Simulation summary

beryllium monoxide (BeO) (Fm-3m) was studied in DFT-r2SCAN, where its net magnetic moment equals 0.00 μB/atom.
Within DFT-r2SCAN, YSc<sub>2</sub>Ge (P2<sub>1</sub>/m) (remark: the magnetic order is undecided) is found to have a net magnetic moment of 0.00 μB/atom.
Within DFT-r2SCAN, dipotassium monoxide (K<sub>2</sub>O) (Pnma) is found to have a net magnetic moment of 0.00 μB/atom.
Within DFT-r2SCAN, SrAg<sub>2</sub>SnO<sub>4</sub> (P2/c) is found to have a net magnetic moment of 0.00 μB/atom.
Within DFT-r2SCAN, MnFeAl<sub>4</sub> (P4/mmm) is found to have a net magnetic moment of 0.00 μB/atom.
Hf<sub>2</sub>CdB<sub>3</sub> (P-3m1) was studied in DFT-r2SCAN, where its net magnetic moment equals 0.00 μB/atom.
Zn<sub>2</sub>GaSbN<sub>4</sub> (I-4m2) was studied in r2SCAN+rVV10, where its net magnetic moment equals 0.00 μB/atom.
Ba<sub>2</sub>Hg<sub>6</sub>ScCr<sub>3</sub>Os<sub>4</sub>O<sub>24</sub> (R-3) was studied in r2SCAN+rVV10, where its net magnetic moment equals 0.07 μB/atom.
ThMnZnSi (Cmcm) was studied in DFT-r2SCAN, where its net magnetic moment equals 0.00 μB/atom.
Sr2N2Se (I41/amd) was studied in DFT-r2SCAN, where its net magnetic moment equals 0.00 μB/atom.
ScZr<sub>2</sub>NbFe<sub>8</sub> (R3m) was studied in r2SCAN+rVV10, where its net magnetic moment equals 1.19 μB/atom.
Within DFT-r2SCAN, LiSr<sub>2</sub>BrO<sub>6</sub> (Fm-3m) is found to have a net magnetic moment of 0.00 μB/atom.
ZnBeTe<sub>2</sub> (P-4m2) was studied in r2SCAN+rVV10, where its net magnetic moment equals 0.00 μB/atom.
Within DFT-r2SCAN, Au2TiSi (I4/mmm) is found to have a net magnetic moment of 0.00 μB/atom.
Y<sub>2</sub>Zn<sub>2</sub>Se<sub>5</sub> (C2/m) was studied in r2SCAN+rVV10, where its net magnetic moment equals 0.00 μB/atom.
Sc<sub>4</sub>FeGa<sub>12</sub> (Im-3m) was studied in DFT-r2SCAN, where its net magnetic moment equals 0.10 μB/atom.
Within DFT-r2SCAN, Rh<sub>5</sub>AuC<sub>4</sub> (P-3) is found to have a net magnetic moment of 0.00 μB/atom.
HgInBiTe (Cmmm) was studied in r2SCAN+rVV10, where its net magnetic moment equals 0.00 μB/atom.
Within r2SCAN+U+rVV10, SnO2 (P-31m) is found to have a net magnetic moment of 0.00 μB/atom.
CaNiMoO<sub>6</sub> (P312) was studied in r2SCAN+U, where its net magnetic moment equals 0.00 μB/atom.
AuZn2Bi (P63/mmc) was studied in r2SCAN+rVV10, where its net magnetic moment equals 0.00 μB/atom.
monoclinic tricobalt tetraselenide was studied in DFT-PBEsol (remark: the magnetic order is undecided), where its net magnetic moment equals 0.05 μB/atom.
Within r2SCAN+rVV10, phosphorus(III) iodide (PI<sub>3</sub>) (P6<sub>3</sub>) is found to have a net magnetic moment of 0.00 μB/atom.
GaTiAsO<sub>6</sub> (Pc) was studied in r2SCAN+rVV10, where its net magnetic moment equals 0.00 μB/atom.
Within HSEsol, Cs<sub>4</sub>AgSb<sub>2</sub>Cl<sub>12</sub> (P4/mmm) is found to have a net magnetic moment of 0.00 μB/atom.
Within HSE06+D3, Ag3CuTeS (I213) is found to have a net magnetic moment of 0.00 μB/atom.
CaSn(CO<sub>3</sub>)<sub>2</sub> (P2<sub>1</sub>/c) was studied in DFT-r2SCAN, where its net magnetic moment equals 0.00 μB/atom.
SrHfPtAu2 (Pmmn) was studied in DFT-r2SCAN, where its net magnetic moment equals 0.00 μB/atom.
Gd3TiO6 (Ia-3) was studied in r2SCAN+U (remark: the magnetic order is undecided), where its net magnetic moment equals 0.10 μB/atom.
Within DFT-r2SCAN, FeZn (P4/mmm) is found to have a net magnetic moment of 1.26 μB/atom.
Within DFT-r2SCAN, SrSc<sub>2</sub>TiS<sub>6</sub> (P2<sub>1</sub>/c) is found to have a net magnetic moment of 0.00 μB/atom.
boron(III) fluoride (BF<sub>3</sub>) (P2<sub>1</sub>/c) was studied in r2SCAN+rVV10, where its net magnetic moment equals 0.00 μB/atom.